Calculated properties

BaSr3SbBr5 (Imm2) by HSE06 (remark: doubtful: it includes the strain energy of another functional's geometry) -> mixing energy relative to Sr4SbBr5 and Ba4SbBr5 in the C2/m structure -3.503 meV/atom